DFT results

InGaZnO4 in the amorphous state, Zn atom (bonded to 4 O; 3.13 Å from the defect) at interstitial H (charge -1; as a hydroxyl; nearest metals Ga at 2.4 Å, Ga at 2.4 Å, Zn at 2.6 Å, Zn at 3.1 Å and Zn at 3.1 Å); LAK on r²SCAN geometries (remark: such values missed their lab check; a learned potential made the glass; metals trap two of the electrons, and in HSE06 such forms are almost never as stable as charge +1; includes a lasting rearrangement of the glass); quadrupole coupling C_Q of ⁶⁷Zn 27.0 MHz